Calculated properties

- gas-phase reaction SeMe(NCO) → SeMe + NCO: a collision-limit estimate on r2SCAN-D4//PBE0-D3(BJ) (remark: not checked against measurements) log10 of an upper bound on the high-pressure rate constant in s⁻¹ (200 °C) -9.6, log10 of an upper bound on the high-pressure rate constant in s⁻¹ (300 °C) -4.8, log10 of an upper bound on the high-pressure rate constant in s⁻¹ (400 °C) -1.5